Calculated properties

We ran PBEsol on a neutral missing Zn atom (v_Zn) (next to 5 Ni, 8 Zn and 1 Zr) in ZrNi₅Zn₇ (space group C2, monoclinic) (26-atom supercell, elemental reference states) and found that its defect formation energy is 1.6 eV. When a neutral missing Pd atom (v_Pd) (14-fold site) in MgYPd₅P₂ (space group P4/mmm, tetragonal) (36-atom supercell, elemental reference states) is calculated with HSE06 (remark: doubtful: it includes the strain energy of another functional's geometry), the defect formation energy is 2.1 eV. We ran r2SCAN+D3(BJ)-ATM on a neutral missing F atom (v_F) in LuF₃ (lutetium fluoride) (space group Pm3̄m, cubic) (32-atom supercell, Lu-rich conditions) (remark: doubtful: it includes the strain energy of another functional's geometry) and found that its defect formation energy is 1.2 eV. When a neutral Hf vacancy (site 1 of 2) in Hf2Zr2NbS10 (space group P3m1) (45-atom cell, from the pure elements) is calculated with OFR2 (remark: doubtful: it includes the strain energy of another functional's geometry), the defect formation energy is 7.4 eV. We ran PET-OMat-S (machine-learned potential) on a neutral missing Pt atom (v_Pt) (site 4 of 4) in Ta₂Pt₉Ni (space group P4/mmm, tetragonal) (24-atom supercell, elemental reference states) and found that its defect formation energy is 1.8 eV. When a neutral Se-on-Te antisite defect (Se_Te) (site 1 of 2) in W₂MoSe₂Te₄ (space group P6̄m2, hexagonal) (36-atom supercell, elemental reference states) is calculated with HSE06 (remark: doubtful: it includes the strain energy of another functional's geometry), the defect formation energy is -0.8 eV. When a neutral Ni-on-Pt antisite (site 1 of 2) in Pt6PdNi8 (space group C2/m) (30-atom cell, from the pure elements) is calculated with PBEsol, the defect formation energy is 0.3 eV. We ran HSE06 on a neutral Sc vacancy (site 5 of 5) in Sc12GaAl3 (space group P4/mmm) (32-atom cell, from the pure elements) (remark: doubtful: it includes the strain energy of another functional's geometry) and found that its defect formation energy is 1.3 eV.